Simulation summary

crystal & symmetry & case & method & remark & result & observed \\
\hline
PdCo3Si8 & Cmmm & neutral Si vacancy (next to 4 Co and 6 Si), 24-atom cell, from the pure elements & DFT (PBE) & doubtful: it includes the strain energy of another functional's geometry & E_f 2.21 eV & - \\
Cr3Ga & Pm-3n & V substituting for Cr, 1 in 24 & DFT (r2SCAN) & - & substitutional energy -0.69 eV & - \\
hexagonal MoO4W & P-6m2 & point defect Sc_W, 1 out of 4 & DFT (PBE) & doubtful: the moment doesn't fit the electron count, so bands are partly filled on this k-mesh & net spin magnetic moment per cell 0.524 μB; maximum atom-resolved spin moment 0.118 μB & - \\
monoclinic AlGa3PSb3 & Cm & - & PET-OMat-S (machine-learned potential) & - & GH 30.90 GPa; Young's modulus (Voigt–Reuss–Hill average) 77.06 GPa; Poisson's ratio (Hill) 0.247; HV (empirical estimate) 4.665 GPa & - \\
Ga2PSb & - & (11-20) slab, approximately 8 Å thick, with As on the outermost Sb sites & DFT (PBEsol) & - & EA 3.88 eV & - \\
tetragonal Ga2GeSnTi2 & P4mm & point defect Cd_Sn, 1 out of 4 & DFT (PBEsol) & - & cell length a 4.015 angstrom; length of lattice vector c 6.518 angstrom; mean dopant–neighbour distance over the 9 closest atoms 2.812 angstrom; relative change in mean atomic volume -0.763 % & - \\
trigonal Al2As2GaP & P3m1 & neutral point defect Li_i, relative to the pure elements, supercell of 24 atoms & DFT (LDA) & doubtful: it includes the strain energy of another functional's geometry & E_f 0.21 eV & - \\
orthorhombic calcium magnesium silicide (CaMgSi) & Pnma & (0 0 1) face, film 16.5 angstroms in thickness & DFT (PBEsol) & - & average nearest-neighbor distance 2.787 angstrom; extent of the slab's atomic coordinates along the surface normal 15.22 angstrom; minimum atomic pair distance r_min 2.651 angstrom & - \\
rhombohedral Ca2IP & R-3m & (11-20) face, film 12.9 angstroms in thickness & PET-MAD-S 1.6 (machine-learned potential) & - & surface energy 0.78 J/m^2 & - \\
orthorhombic MgSiN2 & Pna21 & (100) surface, 13.2 Å film & TPSS & - & valence band maximum below the vacuum level 4.75 eV & - \\
triclinic Bi2Sb2SeTe5 & P1 & neutral point defect Te_Sb (next to 1 Se and 5 Te), relative to the pure elements, supercell of 30 atoms & r²SCAN+D3(BJ) & - & E_f 1.17 eV & - \\
monoclinic FeGe2Mo & P2_1 & - & PET-OMat-S (machine-learned potential) & - & bulk modulus B0 147 GPa & - \\
dolomite-type BaB2TiO6 & R-3 & neutral B vacancy, 30-atom cell & DFT (r2SCAN) & - & mean radial displacement of the defect's first coordination shell (positive outward) 0.238 angstrom; greatest distance moved by any host atom 0.277 angstrom & - \\
BaTiO3 & Amm2 & neutral O vacancy (next to 1 Ti), 30-atom cell, from the pure elements & DFT (PBE) & - & E_f 5.30 eV & - \\
monoclinic O5RuW & Pm & - & DFT (PBE) & - & cell length a 3.941 angstrom; b-axis lattice constant 3.765 angstrom; length of lattice vector c 6.525 angstrom; density 6.564 g/cm³; average nearest-neighbor distance 1.895 angstrom; Ru–neighbour distance averaged over the 6 closest atoms 1.978 angstrom & - \\
tetragonal CoHf2Mn & P4/mmm & (1 1 0) face, film 6.6 angstroms in thickness & DFT (LDA) & doubtful & DOS near EF (about ±0.2 eV) 1.574 states/eV per atom & - \\
monoclinic Sb2SeTe2 & Cm & (0 1 0) face, film 8.4 angstroms in thickness & RPBE+D3 & - & valence band maximum below the vacuum level 4.60 eV & - \\
TaNb2VO10 & P-4 & neutral V-on-Nb antisite, 28-atom cell, from the pure elements & DFT (PBEsol) & doubtful & E_f 1.76 eV & - \\
orthorhombic tellurium (Te) & Cmmm & (1 0 0) face, film 4.5 angstroms in thickness & DFT (PBEsol) & - & average nearest-neighbor distance 2.930 angstrom; extent of the slab's atomic coordinates along the surface normal 1.900 angstrom; minimum atomic pair distance r_min 2.930 angstrom & - \\
Ba3MgNb2O9 & P-3m1 & - & DFT (r2SCAN) & - & cell length a 5.782 angstrom; length of lattice vector c 7.096 angstrom & a = 5.776, c = 7.089 Å (hexagonal perovskite, ceramic, 298 K) \\
rhombohedral Al2SeTe & R3m & neutral point defect Al_i, relative to the pure elements, supercell of 52 atoms & optB88-vdW & doubtful: it includes the strain energy of another functional's geometry & E_f 1.97 eV & - \\
monoclinic In4Sn & C2/m & (0 1 0) face, film 3.6 angstroms in thickness & DFT (PBE) & - & WF 3.97 eV & - \\
LiTiO2 & I41/amd & neutral Li vacancy, 32-atom cell, from the pure elements & PET-OMat-S (machine-learned potential) & - & E_f 1.48 eV & - \\
MgZnSiO4 & Imma & B substituting for Si, 1 in 8 & DFT (LDA) & doubtful: it includes the strain energy of another functional's geometry & substitutional energy 3.94 eV & - \\